compound & symmetry & theory & magnitude of e²qQ/h at the Zr site [MHz] & highest-frequency Zr NQR line [MHz] \\
\hline
Sr2CuZrS5 & Cmc21 & DFT (r2SCAN) & 20.6 & 5.95 \\